Calculated properties

a-Ga2O3 containing one V_O, simulation cell of 180 atoms, sample ID 7 by HSE06 + transition-state theory with r²SCAN prefactors (remark: a learned potential made the glass; not checked against measurements; corrected for the glass's own relaxation) => base-10 logarithm of the defect diffusivity in cm²/s at 100 °C in the +2 charge state -21.9, base-10 logarithm of the defect diffusivity in cm²/s at 200 °C in the +2 charge state -17.5, base-10 logarithm of the defect diffusivity in cm²/s at 300 °C in the +2 charge state -14.6, base-10 logarithm of the defect diffusivity in cm²/s at 400 °C in the +2 charge state -12.6
a shorted capacitor of wurtzite AlN (0001) between Cu(110) electrodes, 8 cation planes thick, fcc Cu strained to fit the film, abrupt single-domain model by HSE06 band edges on the r²SCAN+rVV10 line-up (remark: this method missed its lab check) => electron SBH at the interface on the tail side of the polarization vector 3.86 eV, n-type SBH (polarization into the interface) 2.67 eV, depth of the valence-band maximum below the electrode Fermi level (P away from the interface) 1.78 eV, p-type Schottky barrier with polarisation pointing towards the interface 2.97 eV
gas-phase reaction HfCl3(NMe2) → HfHCl3 + MeN=CH2 by r²SCAN-D4//PBE0-D3(BJ) (remark: not checked against measurements; the saddle lies below the separated products) => enthalpy of activation at 298 K (one step) 186.4 kJ/mol
CH3CNCH3 adsorbed on RhAl(110) exposing both Al and Rh atoms by rev-vdW-DF2 => nearest-neighbour C_ads–Rh_surf distance 2.03 angstrom, nearest-neighbour N_ads–Al_surf distance 1.97 angstrom, nearest-neighbour N_ads–Rh_surf distance 2.37 angstrom, r(C–C) within the adsorbate 1.50 angstrom, longest C-N bond length in the adsorbate 1.47 angstrom
thermal ALD of CuAl2 on Al-terminated θ-CuAl2(001) from Cu(P(CH3)3)(acac), then Al(C2H5)3, doses: 10 Pa for 2 s then 100 Pa for 10 s, with 5 s purges, acac: acetylacetonate by a mean-field microkinetic model on r²SCAN+rVV10//rev-vdW-DF2 (worse than guessing on published processes) (remark: this model missed its lab check; the precursor already loosens a ligand as it lands; the model has no sink for the precursor's carbon, so any that stays limits growth; saturation is unsure, as dense layers rebuild the surface; no growth of CuAl2, with solid Al2O3 favoured; that may be false, as this functional puts deposition too far uphill; the co-reactant alone keeps depositing its own metal; not yet steady) => net Al loading per cycle at T = 400 °C 0.00 atoms/nm², net Cu loading per cycle at T = 400 °C 0.013 atoms/nm²
Pca2₁ HfO2 with 6.25% Al on cation sites and 3.12% F on anion sites, fully relaxed, single Hf30Al2O62F2 SQS by HSE06 => mean static relative permittivity at constant strain 21.4, low-frequency dielectric constant along [100], the long axis, at constant strain 18.5, b-axis static k value at fixed strain 23.0, static dielectric constant along the polar c axis at fixed strain 22.7
a-InGaZnO4:F_i, site average, E_F at the conduction-band edge, referenced to ½F2 by HSE06 (relaxed in HSE06) (remark: a learned potential made the glass; not checked against measurements) => charged-state formation energy (q = -1) -3.16 eV
amorphous SiO2, reaction Si-O + H2S → Si-SH + H-O of one molecule with one Si-O bond, at the bond with the lowest transition state found by PBE0-D3(BJ) on r²SCAN+rVV10 geometries (remark: barely checked against measurements; a learned potential made the glass; probably about 0.2 eV too low, to judge by coupled cluster on molecules) => transition-state energy above the molecule's lowest state beside the bond 1.38 eV
gaseous SnH2(NMe2), name: (dimethylamido)dihydridotin by ωB97M-V//ωB97X-D3(BJ) => anion energy change on optimisation from the neutral molecule's geometry -0.59 eV
hydroxylated α-Al2O3(0001) at 15.3 bridging OH per 100 Å², after replacing 10.2 OH per 100 Å² by Cl, A = 1.37 nm² per surface cell by HSE06//r²SCAN+rVV10 (remark: a rebuilt layer, which a real surface needn't reach) => vacuum level offset between the modified and unmodified surfaces (modified minus unmodified), referenced to the bulk-like region of the slab 3.20 eV
niobium metal [Im-3m], suspended (111)-oriented film, 2.97 nm in thickness,, conduction along [1-21] at 300 K, 31 atomic planes thick by RPBE on rescaled r²SCAN geometries (remark: not checked against measurements; a slightly lower magnetic state may exist) => ballistic conductance per unit width for a Fermi level shift of -0.2 eV 34.9 G₀/nm, ballistic conductance per unit width for a Fermi level shift of -0.1 eV 31.7 G₀/nm, ballistic conductance per unit width for a Fermi level shift of +0.1 eV 26.5 G₀/nm, ballistic conductance per unit width for a Fermi level shift of +0.2 eV 24.4 G₀/nm
surface reaction CH3OH_ads → CH2OH_ads + H_ads on Mo(110) with 6.2 × 10¹⁴ cm⁻² of preadsorbed Br, lateral cell area: 1.12 nm² by RPBE//rev-vdW-DF2 => barrier height from the adsorbed reactant to the transition state 1.25 eV, reverse E_a relative to isolated adsorbed products 0.96 eV, coverage-induced shift of the transition-state energy from its clean-surface value, both relative to the gas phase 0.58 eV
zinc-blende ZnSe [F-43m], interstitial W by r²SCAN with HSE06 band edges (remark: a lower state may be missing; such peaks were too low in GaN) => peak emission energy E_em for hole capture at charge +1 (if radiative) 1.14 eV
Si dangling bond with mixed back-bonding (two C, one N) near nitrided-SiO2-covered 4H-SiC(11-20), 0.6 Å into the 4H-SiC from interface 1, total charge 0, reaction: Si• + HCl → Si-Cl + H by HISS + transition-state theory with a kT/h prefactor (remark: one path at one site in one model; the products have a lower arrangement; not checked against measurements) => log10 of the reverse-reaction rate per second with zero-point vibrational energy correction, 125 °C 6.7, log10 of the reverse-reaction rate per second with zero-point vibrational energy correction, 400 °C 9.5
O-precovered Ru(0001) (0.25 ML, hcp sites, 2×2), N atom (bonded to H, C and N) of intact adsorbed benzotriazole, surface coverage 0.99 nm⁻² by RPBE ΔSCF on r²SCAN+rVV10 geometries (remark: its lab check passed, but had no case like this) => Fermi-referenced N 1s XPS binding energy calibrated to a single measured peak 400.48 eV
rutile TiO2 with 2 Al for Ti and 1 O vacancy in 8 formula units, lowest arrangement found, (100) film at -2% biaxial strain, space group P1, the ideal rutile cell's axes by PBEsol on r²SCAN+rVV10 geometries (remark: this method missed its lab check) => electronic dielectric constant along a 5.68, bb component of the electronic dielectric tensor 5.46, ε_∞ (E ∥ c) 6.52
gaseous SeS⁻, doublet, anion of: selenium monosulfide by ωB97X-D3(BJ) => energy of zero-point vibrations 0.031 eV, harmonic vibrational frequency 497 1/cm
hexagonal boron nitride, Ni-for-B substitution (Ni_B) by HSE06 => d_min(Ni–N), q = -2 1.92 angstrom, displacement of Ni from the lattice site in charge state -2 1.35 angstrom
e + BF(NH2) → F + B(NH2)+ + 2e (dissociative ionization, gas phase) by r²SCAN-D4//ωB97X-D3(BJ) (remark: not checked against measurements) => reaction threshold energy from thermochemistry at 0 K 14.57 eV
2H-molybdenum(IV) sulfide [P6_3/mmc], Pb-for-Mo substitution (Pb_Mo) by HSE06 (remark: spin-orbit coupling matters here, and is left out) => (0/-1) level relative to the valence band maximum 0.38 eV, (0/-1) level's depth below the conduction band minimum 1.07 eV, (-1/-2) level relative to the valence band maximum 0.98 eV, (-1/-2) level's depth below the conduction band minimum 0.47 eV
the reaction CH2NH2* → CHNH2* + H* on Co/Si-terminated CoSi2(110) by harmonic transition-state theory on RPBE//rev-vdW-DF2 => log10(k_f/s⁻¹) at 200 °C 1.5, log10(k_f/s⁻¹) at 300 °C 3.5, log10(k_f/s⁻¹) at 400 °C 4.9, log10 of the reverse rate constant in s⁻¹ at 300 °C, per site at unit coverages 5.7
RhCl(PF3)2* + Al* → Rh(PF3)2* + AlCl* step on the (211) surface of Rh by harmonic transition-state theory on optB88-vdW//rev-vdW-DF2 (remark: the same calculation in rev-vdW-DF2 missed its lab check on barriers; a bond is so stretched that an adsorbate may be little more than its pieces; the barrier may be far too high, as the path may not begin at the reactant's lowest pose; only an estimate, as no saddle converged) => log10 of the forward rate constant in site⁻¹ s⁻¹ at 200 °C and unit coverages 8.8, log10 of the forward rate constant in site⁻¹ s⁻¹ at 300 °C and unit coverages 9.4, log10 of the forward rate constant in site⁻¹ s⁻¹ at 400 °C and unit coverages 9.9
one N atom replacing one O atom in amorphous Ga-Zn oxide (Ga:Zn atomic ratio 1:2), 0 charge state, N coordinated by two Ga (1.91, 1.91 Å) and one Zn (1.96 Å) by r²SCAN (remark: a learned potential made the glass) => Bader effective charge of that N -1.20 e
isolated slab with 6 metal-atom layers built from bulk ferroelectric Pca21 Hf0.5Zr0.5O2 in the (100) orientation, c-axis polarization, plane-by-plane Hf/Zr alternation, top and bottom each with 1 × (2 F in place of one O) per 26 Å² cell by r²SCAN+rVV10 (remark: not checked against measurements) => interlayer spacing between cation layers 1 and 2 (numbered from the positively polarized surface) 2.635 angstrom, interlayer spacing between cation layers 2 and 3 (numbered from the positively polarized surface) 2.631 angstrom, interlayer spacing between cation layers 3 and 4 (numbered from the positively polarized surface) 2.629 angstrom, interlayer spacing between cation layers 4 and 5 (numbered from the positively polarized surface) 2.632 angstrom, interlayer spacing between cation layers 5 and 6 (numbered from the positively polarized surface) 2.634 angstrom